Computed values

Crystal, Symmetry, Case, Method, Remark, Result
isolated neutral Sc–Sr diatomic system, -, "lowest electronic state found, head-on collision, by centre-of-mass energy", scalar-relativistic Hartree-Fock, not checked against measurements, closest-approach distance at 1 eV 2.806 Å; closest-approach distance at 3 eV 2.301 Å; closest-approach distance at 10 eV 1.804 Å; closest-approach distance at 30 eV 1.444 Å; closest-approach distance at 100 eV 1.091 Å; closest-approach distance at 300 eV 0.822 Å
isolated neutral Co–Lu diatomic system, -, "lowest electronic state found, spin-unrestricted", scalar-relativistic CCSD(T), unlike r2SCAN's, net unpaired electron count at an internuclear distance of 0.3 Å 2
(110) face of silicon capped with chlorine atoms, -, "reaction H2(g) + Cl* → H* + HCl(g) (exchange with a surface group; the two bonds swap partners) at a surface Si atom, 1.25 nm² cell", ωB97M-V//r2SCAN+rVV10, not checked against measurements; a higher saddle may lie on the way; includes the strain of a crowded layer, "ΔE‡ (from the adsorbed state) 2.10 eV; ETS − E(separated reactants) 2.05 eV; Ea,rev (from adsorbed products) 1.97 eV"
CaF2-type CoSi2, -, "interstitial H atom, in the lowest form on its migration path", RPBE, not checked against measurements, "lowest eigenvalue of the elastic dipole tensor (positive for lattice expansion) 0.2 eV; P2, elastic dipole tensor eigenvalue with P1 ≤ P2 ≤ P3 (positive for expansion) 4.0 eV; largest principal value of the elastic dipole tensor (positive for lattice expansion) 4.0 eV"
NbC, Fm-3m, "H trapped at a vacancy of Nb, H next to 1 C, including the vacancy's formation, H taken from H2 gas, removed Nb referred to the pure element", r2SCAN+rVV10 on rescaled r2SCAN geometries, "not checked against measurements; the defect's cell may have distorted, which slightly raises its energy", solution energy E_sol excluding zero-point energy 4.71 eV; ΔE_sol (with r2SCAN ZPE correction) 4.82 eV
bare W(110), -, "tetrakis(ethylmethylamido)hafnium adsorbed on a full inhibitor layer of aniline (bound by aniline → C6H6N* + ½ H2; 2.0 per nm²), less one molecule per cell,, 1.48 nm² cell, gas at 10 Pa", transition-state theory on rev-vdW-DF2//r2SCAN+rVV10, not checked against measurements; with estimated vibrations, "log10 of the equilibrium site occupancy (fraction of sites) by the intact molecule at 250 °C, neglecting reactions -4.2"
amorphous 3:2:1 indium-gallium-zinc oxide, -, "O vacancy (charge +1; the missing O was bonded to 2 In, 1 Ga and 1 Zn; nearest metals Ga at 2.0 Å, Zn at 2.5 Å, In at 2.7 Å, In at 3.1 Å and In at 3.6 Å)", DFT-HSE06, not checked against measurements; a learned potential made the glass; it may ionize in a larger cell, energy relative to the average of the two neighboring charge states (positive if this form is never stable) 0.43 eV
amorphous 4:1:1 indium-gallium-zinc oxide, -, "O atom (bonded to 2 In and 1 Ga; 2.76 Å from the defect) at an O vacancy holding two H (charge 0; as two H on metals; the missing O was bonded to 3 In and 1 Ga; nearest metals In at 2.2 Å, In at 2.2 Å, In at 2.2 Å, Ga at 2.3 Å and In at 3.1 Å)", HSE06 on r2SCAN geometries, such values missed their lab check; a learned potential made the glass, ¹⁷O quadrupolar coupling constant C_Q 4.92 MHz
α-cristobalite SiO2(101) at a single-silanol coverage of 4.9 groups/nm², -, "etch step (*O)2SiF2 + COF2(g) → (*O)SiF3 + *OCOF (COF2 breaking the Si-O back bond; once the site has reacted with 1 HF), 1.63 nm² cell", r2SCAN+rVV10, -, "position of the slab's highest filled level prior to reaction, with the vacuum level set to zero -8.20 eV; position of the slab's lowest empty level prior to reaction, with the vacuum level set to zero -1.59 eV; μ⊥(TS) − μ⊥(initial surface) per cell, positive toward the vacuum -0.02 e Å"
reaction Ru(chd)* → Ru* + chd* on Al-terminated RuAl(100), -, "chd: 1,3-cyclohexadiene", optB88-vdW//rev-vdW-DF2, "the same calculation in rev-vdW-DF2 missed its lab check; only an estimate, as no saddle converged", reaction barrier measured from the adsorbed reactant 1.58 eV
O_i point defect near the interface of a-HfO2 on a-InGaZnO4, -, "1.4 Å into the amorphous InGaZnO4 from interface 1, bonded to 1 O at charge +2, bonded to 1 Ga + 3 Zn at charge -2", TASK, one site in one model; a metastable level in HSE06; includes a wider rearrangement of the stack; the defect moves or rebonds away from this site; the same calculation in HSE06 missed its lab check, "ε(0/-1) − E_VBM, a-InGaZnO4 1.26 eV"
"monoclinic (P21/c) Hf0.5Zr0.5O2 with Gd on 6.25% of the cation sites, Sc on 6.25% of the cation sites and compensating vacancies on 3.12% of the O sites", -, "stress-free, one quasi-random Hf14Zr14Gd2Sc2O62 cell", r2SCAN+rVV10, -, mass density ρ 7.613 g/cm3; effective polar phonon frequency 342 cm⁻¹
a Si dangling bond (backed by three Si) with added H near the interface of Al2O3 on Si(001), -, "0.9 Å into the Si from interface 1, the upper (001) face of Si against Al2O3", HISS, one site in one model; shallow levels aren't counted; a lower structure may be missing, charge state of lowest formation energy over the whole Si band gap 0.00 e
amorphous Ga2O3 (a-Ga2O3), -, "O atom (bonded to 4 Ga at 1.87 to 2.32 Å), defect-free, quenched sample 4", r2SCAN with semicore states, such values missed their lab check; a learned potential made the glass, ¹⁷O quadrupolar coupling constant C_Q 3.71 MHz
Cl on O's site in amorphous In2O3, -, -, DD-PBE0, a learned potential made the glass; not checked against measurements; the sites that gave a value needn't be typical, "std. dev. of ΔEr among sites (O vacancy filling, reactant ½Cl2, charge state 0 to +1, Fermi level at the CB minimum) 0.32 eV; std. dev. of ΔEr among sites (O vacancy filling, reactant ½Cl2, charge state +2 to +1, Fermi level at the CB minimum) 0.26 eV"
H-capped Si0.25Ge0.75(001)-2×1, -, "reaction H* + H* → H2(g) (recombinative desorption) at the two atoms of one dimer (Si-H and Si-H), 2.51 nm² cell", transition-state theory on r2SCAN+rVV10, this method missed its lab check on barriers; one random arrangement of the alloy, log10[k(300 °C)/s⁻¹] -9.2; log10[k(400 °C)/s⁻¹] -5.8; log10[k(500 °C)/s⁻¹] -3.3